Relaxed structures from a DFT study of these cases:
- bis(ethylcyclopentadienyl)ruthenium adsorbed on a full inhibitor layer of CF3C2H4SH (bound by CF3C2H4SH → C3H4SF3* + ½ H2; 5.6 per nm²) on bare TiN(100)
- the reaction Ru(EtCp)2 → C14H17Ru* + H* (by C-H scission, on the surface's metal atoms; Ru(EtCp)2 = bis(ethylcyclopentadienyl)ruthenium) at a full inhibitor layer of CF3C2H4SH (bound by CF3C2H4SH → C3H4SF3* + ½ H2; 5.6 per nm²) on bare TiN(100)
- the reaction [C3H4F3S]* + Ru(EtCp)2 → EtCp* + [C3H4F3S]Ru(EtCp) (Ru(EtCp)2 = bis(ethylcyclopentadienyl)ruthenium) at a full inhibitor layer of CF3C2H4SH (bound by CF3C2H4SH → C3H4SF3* + ½ H2; 5.6 per nm²) on bare TiN(100)
- bis(ethylcyclopentadienyl)ruthenium adsorbed on a full inhibitor layer of CF3C2H4SH (bound by CF3C2H4SH → C3H4SF3* + ½ H2; 5.6 per nm²), less one molecule per cell, on bare TiN(100)
- the reaction [C3H4F3S]* + Ru(EtCp)2 → EtCp* + [C3H4F3S]Ru(EtCp) (Ru(EtCp)2 = bis(ethylcyclopentadienyl)ruthenium) at a full inhibitor layer of CF3C2H4SH (bound by CF3C2H4SH → C3H4SF3* + ½ H2; 5.6 per nm²), less one molecule per cell, on bare TiN(100)

They can include metastable forms and reference structures, such as a clean host or a free molecule. Learned potentials proposed many of the starting structures, and made any amorphous part.

A slab (C44F30H58N80RuS10Ti80), relaxed in r2SCAN+rVV10 with the first 80 atoms held:
303
Lattice="13.3585 0 0 0 13.3585 0 0 0 32.5" pbc="T T F"
N 0 0 6
N 6.679 0 6
Ti 4.676 0.668 6
Ti 11.355 0.668 6
N 2.672 1.336 6
N 9.351 1.336 6
Ti 0.668 2.004 6
Ti 7.347 2.004 6
N 5.343 2.672 6
N 12.023 2.672 6
Ti 3.34 3.34 6
Ti 10.019 3.34 6
N 1.336 4.008 6
N 8.015 4.008 6
Ti 6.011 4.676 6
Ti 12.691 4.676 6
N 4.008 5.343 6
N 10.687 5.343 6
Ti 2.004 6.011 6
Ti 8.683 6.011 6
N 0 6.679 6
N 6.679 6.679 6
Ti 4.676 7.347 6
Ti 11.355 7.347 6
N 2.672 8.015 6
N 9.351 8.015 6
Ti 0.668 8.683 6
Ti 7.347 8.683 6
N 5.343 9.351 6
N 12.023 9.351 6
Ti 3.34 10.019 6
Ti 10.019 10.019 6
N 1.336 10.687 6
N 8.015 10.687 6
Ti 6.011 11.355 6
Ti 12.691 11.355 6
N 4.008 12.023 6
N 10.687 12.023 6
Ti 2.004 12.691 6
Ti 8.683 12.691 6
Ti 0 0 8.112
Ti 6.679 0 8.112
N 4.676 0.668 8.112
N 11.355 0.668 8.112
Ti 2.672 1.336 8.112
Ti 9.351 1.336 8.112
N 0.668 2.004 8.112
N 7.347 2.004 8.112
Ti 5.343 2.672 8.112
Ti 12.023 2.672 8.112
N 3.34 3.34 8.112
N 10.019 3.34 8.112
Ti 1.336 4.008 8.112
Ti 8.015 4.008 8.112
N 6.011 4.676 8.112
N 12.691 4.676 8.112
Ti 4.008 5.343 8.112
Ti 10.687 5.343 8.112
N 2.004 6.011 8.112
N 8.683 6.011 8.112
Ti 0 6.679 8.112
Ti 6.679 6.679 8.112
N 4.676 7.347 8.112
N 11.355 7.347 8.112
Ti 2.672 8.015 8.112
Ti 9.351 8.015 8.112
N 0.668 8.683 8.112
N 7.347 8.683 8.112
Ti 5.343 9.351 8.112
Ti 12.023 9.351 8.112
N 3.34 10.019 8.112
N 10.019 10.019 8.112
Ti 1.336 10.687 8.112
Ti 8.015 10.687 8.112
N 6.011 11.355 8.112
N 12.691 11.355 8.112
Ti 4.008 12.023 8.112
Ti 10.687 12.023 8.112
N 2.004 12.691 8.112
N 8.683 12.691 8.112
Ti 4.669 0.681 10.236
Ti 11.361 0.656 10.223
Ti 0.662 2.017 10.234
Ti 7.352 1.992 10.224
Ti 3.345 3.328 10.224
Ti 10.012 3.353 10.234
Ti 6.004 4.689 10.235
Ti 12.696 4.664 10.222
Ti 1.998 6.025 10.234
Ti 8.688 6 10.223
Ti 4.681 7.336 10.224
Ti 11.348 7.361 10.234
Ti 0.674 8.673 10.222
Ti 7.341 8.697 10.235
Ti 3.334 10.033 10.235
Ti 10.024 10.008 10.223
Ti 6.017 11.344 10.224
Ti 12.685 11.369 10.235
Ti 2.01 12.68 10.224
Ti 8.677 12.704 10.235
N 0.009 0.006 10.269
N 2.663 1.332 10.266
N 9.359 1.342 10.268
N 5.352 2.678 10.269
N 12.013 2.668 10.265
N 1.345 4.014 10.268
N 8.005 4.004 10.266
N 3.998 5.34 10.266
N 10.695 5.35 10.268
N 6.687 6.685 10.268
N 13.349 6.676 10.264
N 2.68 8.022 10.268
N 9.341 8.012 10.265
N 5.334 9.348 10.266
N 12.031 9.358 10.268
N 1.327 10.684 10.266
N 8.024 10.693 10.269
N 4.016 12.029 10.269
N 10.678 12.019 10.265
N 6.67 13.355 10.266
N 11.384 0.61 12.258
N 4.641 0.732 12.296
N 7.376 1.946 12.261
N 0.633 2.069 12.293
N 3.368 3.282 12.261
N 9.984 3.405 12.293
N 12.719 4.616 12.256
N 5.976 4.741 12.293
N 8.712 5.953 12.26
N 1.968 6.077 12.292
N 4.704 7.29 12.26
N 11.32 7.413 12.292
N 0.696 8.625 12.258
N 7.313 8.748 12.293
N 10.047 9.961 12.26
N 3.306 10.083 12.295
N 6.04 11.297 12.26
N 12.656 11.42 12.294
N 2.032 12.633 12.262
N 8.649 12.755 12.294
Ti 0.026 0.01 12.37
Ti 2.65 1.323 12.374
Ti 9.376 1.345 12.369
Ti 5.368 2.681 12.37
Ti 12.001 2.658 12.369
Ti 1.361 4.017 12.368
Ti 7.993 3.994 12.372
Ti 3.985 5.331 12.372
Ti 10.712 5.353 12.366
Ti 6.704 6.688 12.369
Ti 13.338 6.667 12.367
Ti 2.697 8.025 12.369
Ti 9.329 8.002 12.37
Ti 5.322 9.337 12.372
Ti 12.048 9.362 12.369
Ti 1.316 10.674 12.372
Ti 8.041 10.697 12.371
Ti 4.034 12.032 12.371
Ti 10.666 12.01 12.371
Ti 6.658 13.345 12.374
S 1.491 0.452 14.522
S 10.844 1.783 14.515
S 6.824 3.12 14.521
S 2.818 4.455 14.52
S 12.186 5.791 14.506
S 8.164 7.13 14.517
S 4.158 8.458 14.521
S 0.166 9.798 14.518
S 9.515 11.137 14.521
S 5.5 12.466 14.524
H 10.881 7.721 15.135
H 4.185 1.022 15.179
H 0.171 2.367 15.172
H 9.528 3.702 15.151
H 5.49 5.028 15.16
H 1.498 6.369 15.172
H 6.842 9.045 15.153
H 2.842 10.369 15.184
H 12.217 11.718 15.175
H 8.2 13.051 15.178
C 4.903 0.374 15.688
C 0.89 1.72 15.683
C 10.242 3.055 15.668
C 6.215 4.391 15.674
C 2.216 5.722 15.682
C 11.583 7.064 15.656
C 7.56 8.402 15.669
C 3.563 9.721 15.689
C 12.936 11.068 15.681
C 8.923 12.407 15.684
H 5.761 0.975 15.977
H 1.746 2.324 15.972
H 11.099 3.656 15.96
H 7.067 5.004 15.955
H 3.073 6.324 15.973
H 12.44 7.657 15.963
H 8.414 9.009 15.956
H 4.421 10.323 15.976
H 0.437 11.668 15.968
H 9.782 13.011 15.964
H 8.669 1.881 16.538
H 9.985 5.902 16.491
H 12.681 0.543 16.56
H 4.651 3.222 16.569
H 0.648 4.545 16.56
H 5.981 7.245 16.552
H 1.998 8.545 16.57
H 11.369 9.895 16.558
H 7.367 11.228 16.578
H 3.334 12.559 16.568
C 10.906 6.376 16.83
C 0.243 1.033 16.877
C 9.586 2.374 16.86
C 5.576 3.709 16.875
C 1.569 5.034 16.876
C 6.912 7.719 16.864
C 2.922 9.03 16.884
C 12.292 10.38 16.876
C 8.289 11.721 16.885
C 4.257 13.045 16.883
H 0.899 0.275 17.309
H 10.239 1.62 17.305
H 6.232 2.949 17.305
H 2.224 4.274 17.308
H 11.544 5.605 17.267
H 7.558 6.948 17.289
H 3.577 8.267 17.309
H 12.946 9.618 17.305
H 8.951 10.966 17.314
H 4.911 12.284 17.313
F 7.245 0.383 17.53
F 3.228 1.716 17.527
F 12.566 3.06 17.523
F 8.572 4.42 17.472
F 4.566 5.748 17.522
F 0.545 7.067 17.522
F 9.924 8.43 17.474
F 5.914 9.757 17.529
F 1.909 11.064 17.538
F 11.264 12.407 17.524
C 10.532 7.312 17.946
C 3.894 0.629 18
C 13.233 1.972 17.996
C 9.205 3.324 17.963
C 5.222 4.654 17.993
C 1.202 5.975 17.994
C 6.568 8.66 17.986
C 2.562 9.968 18.006
C 11.926 11.319 17.994
C 7.924 12.663 18.002
F 7.647 9.115 18.648
F 4.957 1.101 18.669
F 0.934 2.444 18.669
F 10.26 3.782 18.661
F 6.291 5.117 18.663
F 2.261 6.438 18.675
F 11.585 7.732 18.664
F 3.625 10.424 18.686
F 12.983 11.784 18.674
F 8.985 13.148 18.665
F 8.366 2.756 18.843
F 9.665 6.738 18.801
F 3.086 0.043 18.898
F 12.422 1.383 18.889
F 4.411 4.076 18.892
F 0.383 5.391 18.886
F 5.766 8.079 18.893
F 1.742 9.383 18.897
F 11.111 10.728 18.886
F 7.128 12.071 18.908
H 9.807 8.94 20.195
H 11.38 5.553 20.26
H 8.8 4.92 20.829
H 7.588 7.574 21.054
H 6.935 10.013 21.079
H 9.897 2.691 21.276
C 11.421 5.618 21.334
C 9.96 8.997 21.26
H 12.031 9.828 21.435
H 8.173 2.643 21.655
H 0.108 6.442 21.709
H 5.621 8.983 21.654
C 9.064 4.617 21.846
C 9.127 3.09 21.938
C 6.631 9.331 21.874
C 11.134 9.47 21.917
C 7.604 8.154 21.981
C 12.526 6.089 22.103
C 10.367 5.241 22.225
C 8.999 8.618 22.248
H 8.274 4.993 22.502
Ru 10.799 7.38 22.484
H 7.284 7.479 22.781
H 6.604 9.898 22.807
H 9.364 2.773 22.956
C 10.908 9.388 23.325
C 12.166 6.004 23.482
C 9.593 8.865 23.528
C 10.838 5.483 23.556
H 11.606 9.672 24.098
H 12.786 6.284 24.32
H 10.277 5.3 24.461
H 9.123 8.681 24.482

A slab (C44F30H58N80RuS10Ti80), relaxed in r2SCAN+rVV10 with the first 80 atoms held:
303
Lattice="13.3585 0 0 0 13.3585 0 0 0 32.5" pbc="T T F"
N 0 0 6
N 6.679 0 6
Ti 4.676 0.668 6
Ti 11.355 0.668 6
N 2.672 1.336 6
N 9.351 1.336 6
Ti 0.668 2.004 6
Ti 7.347 2.004 6
N 5.343 2.672 6
N 12.023 2.672 6
Ti 3.34 3.34 6
Ti 10.019 3.34 6
N 1.336 4.008 6
N 8.015 4.008 6
Ti 6.011 4.676 6
Ti 12.691 4.676 6
N 4.008 5.343 6
N 10.687 5.343 6
Ti 2.004 6.011 6
Ti 8.683 6.011 6
N 0 6.679 6
N 6.679 6.679 6
Ti 4.676 7.347 6
Ti 11.355 7.347 6
N 2.672 8.015 6
N 9.351 8.015 6
Ti 0.668 8.683 6
Ti 7.347 8.683 6
N 5.343 9.351 6
N 12.023 9.351 6
Ti 3.34 10.019 6
Ti 10.019 10.019 6
N 1.336 10.687 6
N 8.015 10.687 6
Ti 6.011 11.355 6
Ti 12.691 11.355 6
N 4.008 12.023 6
N 10.687 12.023 6
Ti 2.004 12.691 6
Ti 8.683 12.691 6
Ti 0 0 8.112
Ti 6.679 0 8.112
N 4.676 0.668 8.112
N 11.355 0.668 8.112
Ti 2.672 1.336 8.112
Ti 9.351 1.336 8.112
N 0.668 2.004 8.112
N 7.347 2.004 8.112
Ti 5.343 2.672 8.112
Ti 12.023 2.672 8.112
N 3.34 3.34 8.112
N 10.019 3.34 8.112
Ti 1.336 4.008 8.112
Ti 8.015 4.008 8.112
N 6.011 4.676 8.112
N 12.691 4.676 8.112
Ti 4.008 5.343 8.112
Ti 10.687 5.343 8.112
N 2.004 6.011 8.112
N 8.683 6.011 8.112
Ti 0 6.679 8.112
Ti 6.679 6.679 8.112
N 4.676 7.347 8.112
N 11.355 7.347 8.112
Ti 2.672 8.015 8.112
Ti 9.351 8.015 8.112
N 0.668 8.683 8.112
N 7.347 8.683 8.112
Ti 5.343 9.351 8.112
Ti 12.023 9.351 8.112
N 3.34 10.019 8.112
N 10.019 10.019 8.112
Ti 1.336 10.687 8.112
Ti 8.015 10.687 8.112
N 6.011 11.355 8.112
N 12.691 11.355 8.112
Ti 4.008 12.023 8.112
Ti 10.687 12.023 8.112
N 2.004 12.691 8.112
N 8.683 12.691 8.112
Ti 4.669 0.682 10.235
Ti 11.361 0.656 10.223
Ti 0.662 2.017 10.235
Ti 7.352 1.993 10.224
Ti 3.346 3.328 10.224
Ti 10.012 3.353 10.235
Ti 6.005 4.689 10.235
Ti 12.697 4.664 10.222
Ti 1.998 6.025 10.234
Ti 8.688 6 10.223
Ti 4.681 7.336 10.223
Ti 11.348 7.361 10.235
Ti 0.674 8.673 10.222
Ti 7.341 8.697 10.235
Ti 3.334 10.033 10.235
Ti 10.024 10.008 10.223
Ti 6.017 11.344 10.224
Ti 12.685 11.369 10.235
Ti 2.01 12.68 10.224
Ti 8.677 12.704 10.235
N 0.009 0.006 10.268
N 2.663 1.333 10.266
N 9.36 1.342 10.268
N 5.352 2.678 10.269
N 12.013 2.668 10.265
N 1.345 4.014 10.268
N 8.006 4.004 10.266
N 3.998 5.34 10.266
N 10.695 5.35 10.267
N 6.688 6.686 10.268
N 13.349 6.676 10.264
N 2.681 8.022 10.268
N 9.341 8.012 10.265
N 5.334 9.348 10.266
N 12.031 9.358 10.268
N 1.327 10.684 10.265
N 8.024 10.693 10.269
N 4.016 12.029 10.269
N 10.678 12.019 10.265
N 6.67 13.355 10.266
N 11.384 0.609 12.258
N 4.641 0.733 12.295
N 7.376 1.946 12.261
N 0.633 2.069 12.294
N 3.368 3.283 12.261
N 9.984 3.404 12.294
N 12.72 4.615 12.255
N 5.976 4.741 12.293
N 8.712 5.953 12.26
N 1.969 6.076 12.293
N 4.704 7.29 12.26
N 11.32 7.412 12.293
N 0.697 8.625 12.258
N 7.312 8.749 12.293
N 10.047 9.961 12.259
N 3.305 10.084 12.294
N 6.04 11.297 12.26
N 12.656 11.419 12.294
N 2.032 12.633 12.261
N 8.649 12.755 12.295
Ti 0.026 0.01 12.37
Ti 2.65 1.323 12.373
Ti 9.376 1.345 12.369
Ti 5.369 2.682 12.371
Ti 12.002 2.658 12.37
Ti 1.361 4.017 12.369
Ti 7.993 3.995 12.372
Ti 3.985 5.331 12.372
Ti 10.712 5.352 12.366
Ti 6.704 6.689 12.369
Ti 13.339 6.667 12.367
Ti 2.697 8.025 12.37
Ti 9.329 8.002 12.37
Ti 5.321 9.338 12.372
Ti 12.049 9.361 12.368
Ti 1.316 10.674 12.371
Ti 8.041 10.697 12.37
Ti 4.033 12.033 12.371
Ti 10.666 12.009 12.372
Ti 6.658 13.346 12.373
S 1.493 0.451 14.521
S 10.844 1.777 14.515
S 6.828 3.119 14.522
S 2.822 4.455 14.522
S 12.188 5.785 14.505
S 8.161 7.129 14.515
S 4.158 8.459 14.52
S 0.166 9.796 14.516
S 9.511 11.131 14.521
S 5.503 12.467 14.521
H 10.879 7.711 15.137
H 4.191 1.023 15.185
H 0.176 2.365 15.176
H 9.526 3.691 15.163
H 5.496 5.024 15.176
H 1.509 6.371 15.182
H 6.828 9.036 15.161
H 2.845 10.372 15.186
H 12.217 11.714 15.175
H 8.187 13.038 15.187
C 4.909 0.371 15.691
C 0.894 1.717 15.686
C 10.243 3.042 15.675
C 6.223 4.385 15.684
C 2.226 5.719 15.69
C 11.582 7.054 15.656
C 7.551 8.395 15.672
C 3.565 9.721 15.69
C 12.934 11.063 15.681
C 8.915 12.395 15.689
H 5.768 0.971 15.98
H 1.752 2.318 15.975
H 11.099 3.644 15.969
H 7.076 4.996 15.965
H 3.085 6.318 15.981
H 12.437 7.648 15.967
H 8.402 9.005 15.962
H 4.424 10.321 15.979
H 0.435 11.662 15.971
H 9.771 13.002 15.971
H 8.672 1.863 16.544
H 9.987 5.883 16.488
H 12.686 0.539 16.562
H 4.665 3.207 16.577
H 0.658 4.54 16.565
H 5.978 7.226 16.554
H 1.999 8.542 16.569
H 11.365 9.888 16.553
H 7.362 11.209 16.582
H 3.343 12.55 16.568
C 10.905 6.362 16.828
C 0.248 1.028 16.879
C 9.591 2.354 16.865
C 5.59 3.695 16.884
C 1.578 5.029 16.882
C 6.908 7.702 16.865
C 2.922 9.029 16.884
C 12.287 10.373 16.873
C 8.285 11.701 16.889
C 4.265 13.039 16.884
H 0.904 0.268 17.309
H 10.245 1.597 17.302
H 6.249 2.934 17.306
H 2.234 4.27 17.313
H 11.546 5.595 17.268
H 7.558 6.931 17.284
H 3.577 8.266 17.309
H 12.94 9.61 17.303
H 8.949 10.944 17.31
H 4.922 12.28 17.313
F 7.244 0.359 17.548
F 3.23 1.706 17.529
F 12.573 3.054 17.528
F 8.575 4.393 17.496
F 4.569 5.722 17.547
F 0.544 7.056 17.532
F 9.915 8.415 17.467
F 5.909 9.734 17.547
F 1.906 11.06 17.541
F 11.266 12.404 17.52
C 10.527 7.298 17.941
C 3.897 0.62 18.002
C 13.24 1.966 17.999
C 9.215 3.296 17.976
C 5.234 4.631 18.009
C 1.209 5.968 18.001
C 6.565 8.634 17.995
C 2.56 9.965 18.008
C 11.919 11.311 17.991
C 7.925 12.637 18.013
F 4.958 1.093 18.674
F 0.941 2.437 18.672
F 10.272 3.754 18.67
F 6.303 5.098 18.675
F 2.267 6.436 18.68
F 11.577 7.723 18.659
F 7.644 9.086 18.659
F 3.621 10.42 18.689
F 12.975 11.768 18.68
F 8.989 13.119 18.673
F 9.66 6.724 18.796
F 3.089 0.03 18.897
F 12.429 1.377 18.892
F 8.383 2.721 18.858
F 4.432 4.042 18.908
F 0.395 5.378 18.895
F 5.763 8.046 18.899
F 1.74 9.377 18.896
F 11.094 10.723 18.876
F 7.132 12.04 18.918
H 11.394 5.559 20.232
H 9.773 8.92 20.178
H 8.83 4.896 20.837
H 7.581 7.525 21.063
H 6.874 9.944 21.1
C 9.934 8.986 21.242
H 9.974 2.686 21.269
C 11.449 5.628 21.306
H 11.998 9.841 21.393
H 0.124 6.495 21.648
H 8.253 2.607 21.66
H 5.594 8.892 21.711
C 9.113 4.595 21.85
C 9.202 3.069 21.938
C 6.603 9.26 21.905
C 11.109 9.478 21.886
C 7.601 8.102 21.992
C 12.556 6.122 22.057
C 10.412 5.24 22.211
C 8.989 8.593 22.241
H 8.326 4.958 22.518
Ru 10.812 7.386 22.458
H 7.307 7.419 22.794
H 6.589 9.829 22.836
H 9.453 2.756 22.953
C 10.898 9.396 23.297
C 12.215 6.04 23.442
C 10.895 5.497 23.536
C 9.594 8.851 23.513
H 11.602 9.685 24.062
H 12.839 6.34 24.27
H 10.348 5.314 24.449
H 9.139 8.657 24.474

A slab (C41F27H54N80RuS9Ti80), relaxed in r2SCAN+rVV10 with the first 80 atoms held:
292
Lattice="13.3585 0 0 0 13.3585 0 0 0 32.5" pbc="T T F"
N 0 0 6
N 6.679 0 6
Ti 4.676 0.668 6
Ti 11.355 0.668 6
N 2.672 1.336 6
N 9.351 1.336 6
Ti 0.668 2.004 6
Ti 7.347 2.004 6
N 5.343 2.672 6
N 12.023 2.672 6
Ti 3.34 3.34 6
Ti 10.019 3.34 6
N 1.336 4.008 6
N 8.015 4.008 6
Ti 6.011 4.676 6
Ti 12.691 4.676 6
N 4.008 5.343 6
N 10.687 5.343 6
Ti 2.004 6.011 6
Ti 8.683 6.011 6
N 0 6.679 6
N 6.679 6.679 6
Ti 4.676 7.347 6
Ti 11.355 7.347 6
N 2.672 8.015 6
N 9.351 8.015 6
Ti 0.668 8.683 6
Ti 7.347 8.683 6
N 5.343 9.351 6
N 12.023 9.351 6
Ti 3.34 10.019 6
Ti 10.019 10.019 6
N 1.336 10.687 6
N 8.015 10.687 6
Ti 6.011 11.355 6
Ti 12.691 11.355 6
N 4.008 12.023 6
N 10.687 12.023 6
Ti 2.004 12.691 6
Ti 8.683 12.691 6
Ti 0 0 8.112
Ti 6.679 0 8.112
N 4.676 0.668 8.112
N 11.355 0.668 8.112
Ti 2.672 1.336 8.112
Ti 9.351 1.336 8.112
N 0.668 2.004 8.112
N 7.347 2.004 8.112
Ti 5.343 2.672 8.112
Ti 12.023 2.672 8.112
N 3.34 3.34 8.112
N 10.019 3.34 8.112
Ti 1.336 4.008 8.112
Ti 8.015 4.008 8.112
N 6.011 4.676 8.112
N 12.691 4.676 8.112
Ti 4.008 5.343 8.112
Ti 10.687 5.343 8.112
N 2.004 6.011 8.112
N 8.683 6.011 8.112
Ti 0 6.679 8.112
Ti 6.679 6.679 8.112
N 4.676 7.347 8.112
N 11.355 7.347 8.112
Ti 2.672 8.015 8.112
Ti 9.351 8.015 8.112
N 0.668 8.683 8.112
N 7.347 8.683 8.112
Ti 5.343 9.351 8.112
Ti 12.023 9.351 8.112
N 3.34 10.019 8.112
N 10.019 10.019 8.112
Ti 1.336 10.687 8.112
Ti 8.015 10.687 8.112
N 6.011 11.355 8.112
N 12.691 11.355 8.112
Ti 4.008 12.023 8.112
Ti 10.687 12.023 8.112
N 2.004 12.691 8.112
N 8.683 12.691 8.112
Ti 4.668 0.68 10.234
Ti 11.366 0.664 10.235
Ti 0.659 2.018 10.232
Ti 7.348 1.99 10.224
Ti 3.333 3.327 10.232
Ti 10.003 3.334 10.219
Ti 5.999 4.686 10.233
Ti 12.702 4.653 10.239
N 10.689 5.346 10.239
Ti 2.015 6.022 10.22
Ti 8.668 6.005 10.209
N 13.355 6.678 10.24
Ti 4.689 7.342 10.22
Ti 11.344 7.372 10.227
Ti 0.682 8.69 10.211
Ti 7.352 8.696 10.242
Ti 3.338 10.035 10.232
Ti 10.028 10.004 10.229
Ti 6.02 11.341 10.225
Ti 12.68 11.362 10.239
Ti 2.007 12.679 10.224
Ti 8.679 12.705 10.238
N 0.006 0.005 10.273
N 2.66 1.332 10.269
N 9.359 1.337 10.268
N 5.346 2.678 10.268
N 12.013 2.671 10.267
N 1.34 4.015 10.265
N 7.999 4.002 10.259
N 4 5.339 10.266
N 6.685 6.687 10.268
N 2.687 8.024 10.261
N 9.345 8.01 10.269
N 5.34 9.348 10.268
N 12.033 9.356 10.272
N 1.329 10.688 10.266
N 8.028 10.692 10.273
N 4.018 12.029 10.268
N 10.679 12.02 10.27
N 6.669 13.353 10.267
Ti 10.689 5.345 12.228
N 8.699 5.95 12.236
Ti 13.351 6.671 12.233
N 0.709 8.63 12.236
N 11.38 0.614 12.287
N 4.638 0.731 12.293
N 7.371 1.947 12.262
N 0.629 2.072 12.292
N 3.368 3.283 12.282
N 9.97 3.4 12.261
N 5.974 4.742 12.287
N 1.983 6.08 12.255
N 4.705 7.293 12.251
N 7.322 8.742 12.309
N 10.055 9.95 12.276
N 3.312 10.078 12.301
N 6.044 11.295 12.257
N 12.659 11.414 12.304
N 2.034 12.631 12.253
N 8.648 12.759 12.286
Ti 0.02 0.005 12.374
Ti 2.65 1.32 12.37
Ti 9.384 1.356 12.366
Ti 5.36 2.682 12.37
Ti 12.007 2.68 12.378
Ti 1.345 4.015 12.371
Ti 7.974 3.987 12.362
N 12.687 4.681 12.428
Ti 3.974 5.333 12.357
Ti 6.717 6.691 12.37
N 11.357 7.345 12.38
Ti 2.713 8.038 12.357
Ti 9.348 7.994 12.386
Ti 5.328 9.334 12.38
Ti 12.051 9.347 12.377
Ti 1.312 10.67 12.376
Ti 8.047 10.692 12.372
Ti 4.032 12.027 12.369
Ti 10.67 12.011 12.379
Ti 6.658 13.345 12.37
S 1.487 0.394 14.519
S 10.864 1.914 14.535
S 6.794 3.129 14.514
S 2.655 4.497 14.519
S 8.264 7.09 14.522
S 4.181 8.416 14.533
S 0.164 9.741 14.511
S 9.506 11.204 14.529
S 5.489 12.45 14.514
H 1.459 6.569 14.699
H 9.668 3.968 15.003
H 5.542 5.111 15.113
H 8.233 13.184 15.084
H 4.14 0.972 15.194
H 0.12 2.237 15.214
F 12.293 6.668 15.168
H 7.129 9.102 15.226
H 2.893 10.333 15.24
H 12.179 11.62 15.199
C 1.744 5.784 15.411
H 0.053 4.423 15.477
C 10.31 3.297 15.585
C 8.923 12.534 15.63
C 4.883 0.342 15.69
C 0.866 1.616 15.713
C 6.18 4.407 15.656
C 7.765 8.363 15.723
C 3.601 9.659 15.73
C 12.882 10.953 15.703
H 11.192 3.851 15.895
H 9.791 13.126 15.912
H 5.73 0.964 15.966
H 1.699 2.246 16.016
H 7.049 4.95 16.023
H 4.469 10.238 16.039
C 0.52 5.19 16.1
H 2.415 6.239 16.136
H 8.674 8.87 16.05
H 0.368 11.543 16.052
C 12.825 6.227 16.347
H 4.503 3.281 16.415
H 8.586 2.365 16.46
H 11.308 9.701 16.485
H 7.286 11.479 16.54
H 12.685 0.386 16.579
H 6.073 7.326 16.585
H 2.016 8.487 16.598
H 3.36 12.484 16.597
C 9.551 2.752 16.788
C 5.414 3.746 16.792
C 12.201 10.216 16.849
C 8.238 11.917 16.84
C 0.24 0.89 16.895
C 7.043 7.72 16.897
C 2.948 8.958 16.914
C 4.274 12.998 16.896
F 13.309 7.313 16.981
H 0.788 4.731 17.052
F 11.8 5.774 17.079
H 0.916 0.144 17.318
H 10.095 1.935 17.263
H 6.015 2.976 17.28
F 8.909 4.973 17.349
H 7.626 6.9 17.316
H 3.602 8.187 17.329
H 12.864 9.472 17.287
H 8.844 11.127 17.283
H 4.956 12.258 17.319
F 4.289 5.759 17.369
F 7.325 0.653 17.462
F 3.226 1.655 17.545
F 11.184 12.249 17.511
F 12.497 2.874 17.553
F 6.097 9.775 17.596
F 1.89 10.96 17.608
C 9.281 3.772 17.867
C 5.004 4.708 17.872
C 7.947 12.902 17.94
C 3.904 0.579 18.014
C 13.223 1.82 18.015
C 6.802 8.693 18.014
C 2.604 9.892 18.044
C 11.781 11.126 17.97
F 6.059 5.247 18.511
F 7.954 9.166 18.532
F 0.928 2.346 18.641
H 1.644 6.699 18.586
F 9.046 13.341 18.575
F 4.965 1.061 18.678
F 8.285 3.366 18.674
F 10.344 4.017 18.651
F 3.683 10.383 18.671
F 12.812 11.526 18.732
F 4.232 4.121 18.792
F 10.895 10.52 18.788
F 12.47 1.212 18.944
F 7.139 12.367 18.87
F 3.107 13.341 18.917
F 6.105 8.145 19.021
F 1.848 9.277 18.974
H 13.095 4.852 19.181
C 1.591 6.093 19.475
H 10.82 7.241 19.549
C 0.59 5.121 19.786
H 12.76 9.107 20.032
C 2.513 6.137 20.561
H 3.387 6.767 20.625
C 10.663 7.088 20.622
H 8.518 7.436 20.553
H 10.541 6.01 20.765
H 9.469 8.887 20.886
C 12.792 8.57 20.967
C 0.893 4.549 21.063
C 9.396 7.815 21.077
H 0.515 2.486 21.314
Ru 0.52 6.702 21.266
H 12.449 3.495 21.393
C 11.869 7.553 21.37
C 2.084 5.188 21.537
C 0.136 3.435 21.711
C 0.394 8.757 22.005
H 1.216 9.455 21.991
H 9.238 7.676 22.148
H 2.579 4.984 22.473
C 12.266 7.123 22.677
C 0.068 7.859 23.067
C 0.224 3.417 23.231
H 11.76 6.373 23.266
H 12.974 2.611 23.642
H 1.25 3.261 23.567
H 13.233 4.363 23.65
H 0.598 7.762 24.001
